DFT results

compound, space group, case, functional, remark, result
sapphire (aluminium oxide), -, "Zr substitutional on Al (Zr_Al), total magnetization (μB): 1 for q = 0, 2 for q = -1", DD-r²SCAN, such values missed their lab check, full width at half maximum of the emission band at 0 K for hole capture at charge -1 0.71 eV
cubic aluminum arsenide, -, "Al on the As site (Al_As), total magnetization (μB): 0 for q = +4, 1 for q = +3", HISS, one charge is never the lowest (negative U); such values missed their lab check, 0 K emission peak width (FWHM) for capture of a CBM electron by the +4 charge state 0.23 eV
4H-silicon carbide, "P63mc, No. 186", "C–Mg complex (C_i–Mg_Si), Si k-site, spin moment 0 μB at q = +2, 1 μB at q = +1, not the ground-state structure at q = +1 but a metastable one", HSE06, the same atoms are lower as another defect; such values missed their lab check, 0 K emission peak width (FWHM) for capture of a CBM electron by the +2 charge state 0.38 eV
carbon, "Fd-3m, No. 227", "O–Be complex (O_C–Be_C), total magnetization (μB): 1 for q = -1, 0 for q = -2", HISS, such values missed their lab check, 0 K emission peak width (FWHM) for capture of a CBM electron by the -1 charge state 0.31 eV; full width at half maximum of the emission band at 0 K for hole capture at charge -2 0.35 eV
rutile (titania), -, "interstitial H atom (H_i), total magnetization (μB): 0 for q = +1, 1 for q = 0", DD-r²SCAN, depends on the cell's size; the host also self-traps holes; such values missed their lab check, full width at half maximum of the emission band at 0 K for hole capture at charge 0 0.50 eV
monoclinic HfO2, P21/c, "N on O's site next to Ta on Hf's site, on the O site with 4 Hf neighbours at a mean 2.20 Å, net spin 0 μB at charge 0 and 1 μB at charge -1", HSE06, the host also self-traps holes; such values missed their lab check, full width at half maximum of the emission band at 0 K for hole capture at charge -1 0.53 eV
zinc-blende gallium(III) phosphide, -, "Ga interstitial (Ga_i), total magnetization (μB): 1 for q = 0, 0 for q = -1", r2SCAN, one charge is never the lowest (negative U); such values missed their lab check, 0 K emission peak width (FWHM) for capture of a CBM electron by the 0 charge state 0.15 eV; full width at half maximum of the emission band at 0 K for hole capture at charge -1 0.10 eV
wurtzite zinc(II) oxide, "P63mc, No. 186", "vacancy–Cu complex (Vac_Zn–Cu_Zn), total magnetization (μB): 4 for q = +1, 3 for q = 0", HISS, the spin is unsure; such values missed their lab check, 0 K emission peak width (FWHM) for capture of a CBM electron by the +1 charge state 0.47 eV
m-zirconium oxide, -, "As substitutional on Zr (As_Zr), total magnetization (μB): 1 for q = -2, 0 for q = -3", DD-r²SCAN, one charge is never the lowest (negative U); the same atoms are lower as another defect; a lower electronic state was found; the host also self-traps holes; such values missed their lab check, full width at half maximum of the emission band at 0 K for hole capture at charge -3 0.51 eV
wurtzite AlN, P63mc, "B on Al's site next to a vacancy of N, net spin 1 μB at charge -2 and 0 μB at charge -3, in a metastable form at charge -2", HISS, it has rearranged away from the named sites; one charge is never the lowest (negative U); the same atoms are lower as another defect; such values missed their lab check, full width at half maximum of the emission band at 0 K for hole capture at charge -3 0.54 eV
beta-gallia, "C2/m, No. 12", "Sr substitutional on Ga (Sr_Ga), Ga site in a shell of 6 O, mean radius 2.00 Å, charge states 0 and -1 with net moments of 1 μB and 0 μB respectively", DD-r²SCAN, the same atoms are lower as another defect; such values missed their lab check, 0 K emission peak width (FWHM) for capture of a CBM electron by the 0 charge state 0.58 eV
HZO, "Pc, No. 7", "S substitutional on O (S_O), O site, CN = 2 Hf + 2 Zr, ⟨d⟩ = 2.19 Å, M = 1 μB (q = +5) and 0 μB (q = +4), metastable geometry for q = +5", HSE06, it has rearranged away from the named sites; one charge is never the lowest (negative U); an unsure charge correction; a lower structure may be missing; such values missed their lab check, 0 K emission peak width (FWHM) for capture of a CBM electron by the +5 charge state 0.54 eV
cubic boron nitride, -, "B on the N site (B_N), total magnetization (μB): 0 for q = +2, 1 for q = +1", HISS, a lower electronic state was found; the spin is unsure; such values missed their lab check, 0 K emission peak width (FWHM) for capture of a CBM electron by the +2 charge state 0.63 eV
c-silicon, -, "Pt–B complex (Pt_Si–B_Si), total magnetization (μB): 1 for q = 0, 0 for q = -1", r2SCAN, such values missed their lab check, 0 K emission peak width (FWHM) for capture of a CBM electron by the 0 charge state 0.10 eV; full width at half maximum of the emission band at 0 K for hole capture at charge -1 0.09 eV
cubic yttrium(III) oxide, "Ia-3, No. 206", "vanadium substitutional on Y, Y site in a shell of 6 O, mean radius 2.28 Å, charge states +1 and 0 with net moments of 1 μB and 2 μB respectively", HSE06, such values missed their lab check, 0 K emission peak width (FWHM) for capture of a CBM electron by the +1 charge state 0.66 eV
zinc-blende indium(III) phosphide, -, "Pt substitutional on In (Pt_In), total magnetization (μB): 2 for q = +1, 3 for q = 0", HISS, the spin is unsure; such values missed their lab check, 0 K emission peak width (FWHM) for capture of a CBM electron by the +1 charge state 0.15 eV
tetragonal germanium oxide, -, "Rh substitutional on Ge (Rh_Ge), total magnetization (μB): 2 for q = +1, 1 for q = 0", DD-r²SCAN, such values missed their lab check, 0 K emission peak width (FWHM) for capture of a CBM electron by the +1 charge state 0.56 eV
wurtzite gallium(III) nitride, "P63mc, No. 186", "vacancy–Al complex (Vac_Ga–Al_Ga), total magnetization (μB): 3 for q = 0, 2 for q = -1", r2SCAN, the spin is unsure; such values missed their lab check, 0 K emission peak width (FWHM) for capture of a CBM electron by the 0 charge state 0.31 eV; full width at half maximum of the emission band at 0 K for hole capture at charge -1 0.34 eV
tetragonal SrTiO3, I4/mcm, "Cr on Ti's site, net spin 0 μB at charge +2 and 1 μB at charge +1", HSE06, the same atoms are lower as another defect; depends on the cell's size; may include a distortion of the host itself; such values missed their lab check, 0 K emission peak width (FWHM) for capture of a CBM electron by the +2 charge state 0.54 eV
cubic gallium(III) arsenide, -, "Mo substitutional on Ga (Mo_Ga), total magnetization (μB): 1 for q = 0, 0 for q = -1", HISS, the spin is unsure; such values missed their lab check, 0 K emission peak width (FWHM) for capture of a CBM electron by the 0 charge state 0.10 eV; full width at half maximum of the emission band at 0 K for hole capture at charge -1 0.10 eV
zinc-blende GeSi, -, "O–H complex (O_i–H_i), alloy with ordered site occupancy, spin-only moment 0 μ_B at charge state +1, 1 μ_B at charge state 0, higher-energy metastable configuration at charge state 0", HISS, one charge is never the lowest (negative U); one charge would lose its carrier to a band; depends on the cell's size; such values missed their lab check, full width at half maximum of the emission band at 0 K for hole capture at charge 0 0.05 eV
zinc telluride, "F-43m, No. 216", "Ni substitutional on Zn (Ni_Zn), total magnetization (μB): 2 for q = 0, 1 for q = -1", HISS, such values missed their lab check, 0 K emission peak width (FWHM) for capture of a CBM electron by the 0 charge state 0.12 eV; full width at half maximum of the emission band at 0 K for hole capture at charge -1 0.12 eV
bixbyite In2O3, Ia-3, "N on O's site, net spin 1 μB at charge +2 and 0 μB at charge +1", HISS, one charge is never the lowest (negative U); the host also self-traps holes; such values missed their lab check, full width at half maximum of the emission band at 0 K for hole capture at charge +1 0.51 eV
A-type lanthanum(III) oxide, -, "N substitutional on O (N_O), total magnetization (μB): 1 for q = +2, 0 for q = +1", DD-r²SCAN, one charge is never the lowest (negative U); such values missed their lab check, 0 K emission peak width (FWHM) for capture of a CBM electron by the +2 charge state 0.49 eV